DFT results

With PBEsol, we obtain for a rutile cell of 16 TiO2 formula units in which 1 La and 1 Ta occupy Ti sites (lowest arrangement found, stress-free, space group P1) (remark: not checked against measurements; the rutile cell is partly reconstructed; the rutile cell can't hold a distortion that may lower it) a frequency of the lowest optical mode at Γ in the 48-atom cell without LO-TO splitting of 57 1/cm and a highest zone-centre optical phonon frequency in the 48-atom cell without LO-TO splitting of 820 1/cm.
Calculations on anatase (TiO2)_8 containing 2 substitutional Hf at Ti positions (one quasi-random cell, stress-free, space group P-1) with PBEsol (remark: not checked against measurements; functionals give different space groups) yield a frequency of the lowest optical mode at Γ in the 24-atom cell without LO-TO splitting of 24 1/cm and a highest zone-centre optical phonon frequency in the 24-atom cell without LO-TO splitting of 833 1/cm.
With PBEsol, we obtain for anatase TiO2 with 2 Al for Ti and 1 O vacancy in 16 formula units (lowest arrangement found, stress-free, space group P2/m) (remark: not checked against measurements) a frequency of the lowest optical mode at Γ in the 47-atom cell without LO-TO splitting of 41 1/cm and a highest zone-centre optical phonon frequency in the 47-atom cell without LO-TO splitting of 952 1/cm.
Calculations on rutile TiO2 with 2 Y for Ti and 2 F for O in 8 formula units (lowest arrangement found, stress-free, space group P1) with PBEsol (remark: not checked against measurements; the rutile cell is partly reconstructed) yield a frequency of the lowest optical mode at Γ in the 24-atom cell without LO-TO splitting of 110 1/cm and a highest zone-centre optical phonon frequency in the 24-atom cell without LO-TO splitting of 813 1/cm.